DFT results

When the (112) surface of HgCdTe2 (space group P-4m2) is calculated with r²SCAN, the γ_surf is 0.21 J/m².
We ran r²SCAN on monoclinic Cu16Al15SbSe16S16(021) surface (space group C2) and found that its γ_surf is 0.50 J/m².